Computed values

When HgGa4P4Te (space group R3m) (-3.6% biaxial strain in the (0001) plane, other dimensions held) is calculated with DFT (r2SCAN), the theoretical Eg is 0.00 eV.

We ran HSEsol+SOC on Cu2AuZr (space group Pmm2, no. 25) and found that its theoretical Eg is 0.00 eV.

When Sc2Cl2I3Br (space group P1) is calculated with HSE06+D3(BJ), the theoretical Eg is 3.09 eV.

We ran rVV10 on SnCdGe2O6 (space group R3, no. 146) (lattice parameters set to MgSnGe2O6 values) and found that its theoretical Eg is 1.47 eV.

We ran hybrid DFT (HSE06) on CsInMo2O8 (space group P-3m1) and found that its theoretical Eg is 5.89 eV.

When Al3InAs4 (space group Pmm2, no. 25) is calculated with hybrid DFT (HSE06), the theoretical Eg is 1.98 eV.

When MgCu2SiSe4 (space group I-42m) is calculated with hybrid DFT (HSE06), the theoretical Eg is 2.02 eV.

When Al2Ni4ZrY (space group P-6m2, no. 187) (lattice parameters set to ScZrNi4Al2 values) is calculated with HSE12s+SOC, the theoretical Eg is 0.00 eV.

When Mg6SeTe5 (space group R3, no. 146) is calculated with DD-PBE0, the theoretical Eg is 3.51 eV.

We ran SOGGA on MgBaTe2 (space group Cmcm, no. 63) and found that its theoretical Eg is 1.13 eV.

We ran HISS+SOC on InRu3Ti2 (space group P4/mmm, no. 123) and found that its theoretical Eg is 0.00 eV.

When CuNaC2 (space group P4/mmm, no. 123) (+1% (110) biaxial strain) is calculated with hybrid DFT (HSE06), the theoretical Eg is 2.07 eV.

We ran MN12-SX on HgCuZr2 (space group P4/mmm, no. 123) and found that its theoretical Eg is 0.00 eV.

We ran DFT (r2SCAN) on AgCuBi2Se4 (space group I-4) (at 4 GPa) and found that its theoretical Eg is 0.58 eV.

When Mg2Ca2Sr2AsP3 (space group Cm, no. 8) (under +0.75% shear between [001] and [010]) is calculated with hybrid DFT (HSE06), the theoretical Eg is 1.75 eV.

When OsHCl6 (space group C2/m, no. 12) (under 2 GPa) is calculated with hybrid DFT (HSE06), the theoretical Eg is 1.68 eV.

When Pb2ZnSe3 (space group Cc) (on the lattice of Cd2ZnSe3) is calculated with DFT (r2SCAN), the theoretical Eg is 0.69 eV.

We ran DFT (r2SCAN) on HfZn2O4 (space group C2/m, no. 12) and found that its theoretical Eg is 3.32 eV.

When Mo3S5Te (space group Cm, no. 8) is calculated with HSE06+D3(BJ), the theoretical Eg is 1.03 eV.

We ran DFT (r2SCAN) on InLuSe2 (space group R3m, no. 160) (-1% (0001) biaxial strain) and found that its theoretical Eg is 0.68 eV.

We ran HSE06+D3 on C2BiO3 (space group C2/m, no. 12) (-2.4% (100) biaxial strain) and found that its theoretical Eg is 3.46 eV.

When SnPb3S4 (space group R-3m, no. 166) (+2.4% (0001) biaxial strain) is calculated with hybrid DFT (HSE06), the theoretical Eg is 0.32 eV.

When Sc4BiSb3Se4 (space group I4mm) is calculated with hybrid DFT (HSE06), the theoretical Eg is 0.00 eV.

When ZnPb2SnSeTe3 (space group Pm, no. 6) is calculated with TASK, the theoretical Eg is 1.08 eV.